Calculated properties

## atomic H adsorbed on Ni/Si-terminated NiSi(111) precovered with 7.8 Ni per nm², 1.16 nm² cell
rev-vdW-DF2 results
remark: this method missed its lab check on clean surfaces
formation energy relative to H<sub>2</sub>(g): -0.64 eV
shift in adsorption energy vs. the clean surface (positive if weaker): -0.03 eV

## ligand redistribution MoO<sub>2</sub>Br<sub>2</sub>(g) + TiCl<sub>4</sub>(g) → MoO<sub>2</sub>BrCl(g) + TiBrCl<sub>3</sub>(g)
PW6B95-D3(BJ)//ωB97X-D3(BJ) results
remark: not checked against measurements; a lower saddle may exist
298 K enthalpy of the transition structure for elementary step 1 of 2 on the singlet PES relative to infinitely separated reactants: 19.1 kJ/mol

## HCOOH* dissociating to HCO* + OH* on Ir(111) carrying 1.2 preadsorbed (EtCp) per square nanometre, slab cell with a surface area of 1.61 nm²
harmonic transition-state theory on optB88-vdW//rev-vdW-DF2 results
remark: the same calculation in rev-vdW-DF2 missed its lab check on clean surfaces' barriers; any barrier to entering the layer is left out
log10 of the unblocked reaction probability per gas-surface encounter at 300 °C (no blocking by the layer): -1.5

## thermal ALD of CuAl2 on Al/Cu-terminated θ-CuAl2(101) from [Cu(Me-amd)]2, then AlH(CH3)2, doses: 10 Pa for 2 s then 100 Pa for 10 s, with 5 s purges, Me-amd: N,N'-dimethylacetamidinate
a mean-field microkinetic model on RPBE//rev-vdW-DF2 (worse than guessing on published processes) results
remark: this model missed its lab check; growth from the precursor alone may be false; the precursor already loosens a ligand as it lands; the model has no sink for the precursor's carbon, so any that stays limits growth; saturation is unsure, as dense layers rebuild the surface; the cycles deposit an excess of the co-reactant's metal, off the film's composition, with solid Al4C3 favoured; the amount may depend on the film's assumed reach; the co-reactant alone keeps depositing its own metal
net GPC (Al, 200 °C): 500 atoms/nm²
net GPC (Cu, 200 °C): 6.0 atoms/nm²

## yttrium aluminum nitride YAl<sub>3</sub>N<sub>4</sub> (space group Cm), Bi replacing Y (BiY), ordered phase of the alloy
r2SCAN with HSE06 band edges results
remark: such peaks were too low in GaN
free-to-bound emission peak (radiative electron capture, initial q = +2): 1.40 eV

## aluminum nitride AlN, Li-Hf pair (LiAl–HfAl), charge 0, spin 1/2, about C1 symmetry, nucleus: Al with 4 N at 1.87 to 1.89 Å, 1.89 Å from the atom with the most spin, the higher in isotropic coupling's size of 2 such
PBEsol on HSE06 geometries results
remark: the isotropic part lacks core polarization
²⁷Al Fermi contact coupling A<sub>iso</sub>: -23.0 MHz
²⁷Al dipolar hyperfine coupling b (A<sub>∥</sub> = a<sub>iso</sub> + 2b): 0.85 MHz

## bare Ge(100), with buckled dimers (p(2×2)), one impact of a neutral 50 eV Ar atom, incident along the normal, on a line that passes 0.78 Å from Ge 3.0 Å below the top and 1.28 Å from Ge 4.4 Å below the top, slab at 0 K, depths below the host's highest atom, negative above it
r2SCAN molecular dynamics results
remark: one trajectory, not a mean
distance between the projectile and the closest atom at time 26.7 fs: 1.60 Å
distance between the projectile and the closest atom at time 30 fs: 1.44 Å
distance between the projectile and the closest atom at time 89.8 fs: 2.28 Å
distance between the projectile and the closest atom at time 218.1 fs: 2.60 Å
distance between the projectile and the closest atom at time 419.1 fs: 3.33 Å
distance between the projectile and the closest atom at time 608.1 fs: 4.29 Å

## reaction Al(CH<sub>3</sub>)<sub>3</sub>* → Al(CH<sub>3</sub>)<sub>2</sub>* + CH<sub>3</sub>* on Al/Co-terminated CoAl(110) precovered with 6.6 CO per nm², slab cell with a surface area of 0.91 nm²
harmonic transition-state theory on optB88-vdW//rev-vdW-DF2 results
remark: the same calculation in rev-vdW-DF2 missed its lab check on clean surfaces' barriers; an adsorbed state may be short-lived; the layer rearranges into a higher form than its reference, and a lower one may exist; no saddle, as the path falls straight to the products; DFT didn't follow the whole path
200 °C forward rate constant, log10(k/s⁻¹): 10.0
300 °C forward rate constant, log10(k/s⁻¹): 10.2
400 °C forward rate constant, log10(k/s⁻¹): 10.3

## a-Ga-Zn-O (cation ratio Ga:Zn = 2:1), O atom (bonded to 2 Ga and 1 Zn; 1.70 Å from the defect) at interstitial H (charge -1; as a hydroxyl; nearest metals Ga at 2.3 Å, Zn at 2.5 Å, Ga at 2.7 Å, Zn at 2.8 Å and Ga at 2.9 Å)
r2SCAN results
remark: not checked against measurements; a learned potential made the glass; metals trap two of the electrons; without the cell's charged background, about 0.2 eV higher per unit of positive charge; with the core hole its sign may differ
O 1s BE shift (initial state only) vs. mean O BE of the defect-free film: 0.00 eV
ΔE<sub>B</sub>(O 1s, initial state) with respect to the same site in the defect-free cell: 0.29 eV

## SrO-terminated SrMoO<sub>3</sub>(001) top electrode / P4mm PbTiO<sub>3</sub>(001) / SrO-terminated SrRuO<sub>3</sub>(001) bottom electrode stack in short circuit, 17 cation planes thick, ending in TiO2, cubic perovskite SrRuO3 and cubic perovskite SrMoO3 strained to fit the film, abrupt single-domain model, polarized away from the top interface
r2SCAN+rVV10 results
remark: not checked against measurements; carriers spilled into the film in r2SCAN+rVV10, so barriers and fields reflect a pinned band edge, not the interface
P<sub>z</sub>(film center)/P<sub>z</sub>(bulk): 78 %

## inward diffusion of O at the Al/Rh-terminated RhAl(110) surface, 1.3 O atoms/nm², from its most stable site up to 2.15 Å deep to that 2.15 to 4.3 Å deep
BEEF-vdW on rescaled rev-vdW-DF2 geometries results
remark: not checked against measurements
overall activation energy (no ZPE): 0.38 eV

## unpassivated (110) face of rutile-structured GeO<sub>2</sub>, ordered monolayer of the phosphonic acid C4H11O3P (R-PO(OH)2 → RPO3H* + H*, R = butyl, H* on a surface anion), 3.74 molecules/nm², 2 per cell
r2SCAN+rVV10 on rev-vdW-DF2 geometries results
remark: not checked against measurements; sensitive to the slab's thickness; a proton has passed between the heads, so the equation gives their average form
energy of reaction per attached molecule starting from the unfunctionalised substrate and the gas (negative if downhill): -3.20 eV

## single Co adatom on N-covered Cu(111) (θ_N = 0.25 ML)
r2SCAN+rVV10 results
remark: functionals disagree on its spin; the added element's arrangement is assumed
shortest distance to an N atom at the transition state of the lowest-barrier hop: 1.72 Å
vertical distance above the clean surface's outermost atom at the saddle of the minimum-barrier hop: 1.02 Å
Bader charge at the saddle point for the most favorable hop: 1.00 e
magnitude of the adatom's Hirshfeld spin moment at the transition state of the lowest-barrier hop: 1.89 Bohr magnetons

## H atom transfer from adsorbed CH<sub>3</sub>NCH to the Si-terminated Mo<sub>5</sub>Si<sub>3</sub>(110) surface, leaving CH<sub>3</sub>NC*
rev-vdW-DF2 results
remark: not checked against measurements
ΔE<sub>rxn</sub> (species adsorbed separately): 0.40 eV

## (100) surface of HfF<sub>4</sub>, ligand transfer F* + Sn(CH3)4 → CH3* + SnF(CH3)3, which hands CH3 to a top Hf atom (originally bonded to 6 F), 1.52 nm² slab cell
r2SCAN+rVV10 results
remark: this method missed its lab check on barriers
activation energy from the adsorbed state: 0.52 eV
transition state energy with respect to the separated reactants: -0.04 eV
reverse activation barrier relative to the adsorbed products: 0.62 eV

## intermetallic NiAl (space group Pm-3m), randomly distributed Sn_Al substitutional defects, concentration 50% on the aluminum sublattice, 25.0 per 100 sites overall
r2SCAN on PBEsol geometries results
remark: the lattice partly rebuilt itself on relaxing; a cell changed shape, which a film might not allow
rough proportion of the projected density of states (PDOS) at the Fermi energy due to nickel: 77 %
rough proportion of the projected density of states (PDOS) at the Fermi energy due to aluminum: 4 %
rough proportion of the projected density of states (PDOS) at the Fermi energy due to tin: 19 %

## N on O's site with added H near the interface of amorphous SiO2 on amorphous InGaZnO4, 1.3 Å into the amorphous InGaZnO4 from interface 1
HSE06 results
remark: one site in one model; the passivant doesn't stay bonded at the defect; this method missed its lab check
isotropic 14N hyperfine parameter at the most spin-polarized atom in charge state +5: 41.7 MHz

## the reaction Ru(acac)2(CO)2* + O* → Ru(CH3C(O)CHC(CH2)O)(acac)(CO)2* + OH* on Ru(10-11), acac: acetylacetonate
harmonic transition-state theory on rev-vdW-DF2 results
remark: this method missed its lab check on barriers
base-10 logarithm of the per-site forward rate constant in s⁻¹ at 200 °C and unit coverages: 0.9
base-10 logarithm of the per-site forward rate constant in s⁻¹ at 300 °C and unit coverages: 3.0
base-10 logarithm of the per-site forward rate constant in s⁻¹ at 400 °C and unit coverages: 4.5
log10 of the reverse rate coefficient in s⁻¹ per surface site at 300 °C, for unit coverages of the reacting species: -0.1

## initially bare Au(111), after adsorbing 3.4 O per nm², 0.87 nm² cell
rev-vdW-DF2//r2SCAN+rVV10 results
remark: a rebuilt layer, which a real surface needn't reach; r2SCAN+rVV10 missed its lab check on level shifts
electron work function: 5.83 eV
ΔΦ relative to the unmodified surface: 0.39 eV

## W(110) with 0.5 ML O in threefold hollows, (2×1), band of the Hf-Cl stretch of Cl bonded to Hf (one mode per cell) at the reacting site after the step HfCl4 → HfCl3* + Cl*, 1.1 nm² per periodic cell
PBEsol results
remark: such values missed their lab check in r2SCAN+rVV10; the product may have lower forms
harmonic normal-mode frequency: 374 cm-1

## a-In-Zn-O (cation ratio In:Zn = 5:1), O atom (bonded to 3 In and 1 Zn; 2.81 Å from the defect) (the higher in shift of 2 such) at an O vacancy with one H 4.1 Å away (charge +1; as H on metal; the missing O was bonded to 4 In; the metals nearest to the vacant site are In at 2.2 Å, In at 2.3 Å, In at 2.5 Å, In at 2.7 Å and Zn at 2.9 Å)
r2SCAN results
remark: not checked against measurements; a learned potential made the glass; without the cell's charged background, about 0.2 eV higher per unit of positive charge; with the core hole its sign may differ
O 1s BE shift (initial state only) vs. mean O BE of the defect-free film: 0.45 eV
ΔE<sub>B</sub>(O 1s, initial state) with respect to the same site in the defect-free cell: 0.07 eV

## sinoite (Si<sub>2</sub>N<sub>2</sub>O), Al-Al pair (AlSi–AlSi), charge -1, spin 1/2, about C1 symmetry, nucleus: N with 2 Si at 1.68 to 1.70 Å and 1 Al at 1.82 Å, 2.85 Å from the atom with the most spin
r2SCAN on HSE06 geometries results
remark: in a test radical the isotropic part was over 25% off the all-electron value
isotropic ¹⁴N hfcc: 7.56 MHz
axial part b of the ¹⁴N hyperfine interaction (A∥ = a<sub>iso</sub> + 2b): 2.64 MHz

## gas-phase abstraction Mo((CH3)3CN)2Cl2 + SiCl3 → Mo((CH3)3CN)2Cl + SiCl4
transition-state theory with Eckart tunneling on ωB97M-V//ωB97X-D3(BJ) results
remark: not checked against measurements; overstated, as the saddle lies below the reactants
log10 of the per-collision reaction probability at 100 °C in the high-pressure limit: -6.7
log10 of the per-collision reaction probability at 200 °C in the high-pressure limit: -6.7
log10 of the per-collision reaction probability at 300 °C in the high-pressure limit: -6.7
log10 of the per-collision reaction probability at 400 °C in the high-pressure limit: -6.7

## Co (space group P6<sub>3</sub>/mmc), C diffusing interstitially, spin-polarized (FM), fast direction, parallel to the (001) plane
PBEsol + harmonic transition-state theory on rescaled RPBE geometries and vibrations results
remark: the same calculation in RPBE missed its lab check on diffusivities
log₁₀ D (D in m²/s) at 100 °C: -24.8
log₁₀ D (D in m²/s) at 400 °C: -16.2
log₁₀ D (D in m²/s) at 800 °C: -12.3
Arrhenius activation energy E<sub>a</sub> of diffusion at 400 °C: 1.42 eV
log10 of the diffusion pre-exponential factor D<sub>0</sub> (m²/s) at 400 °C: -5.6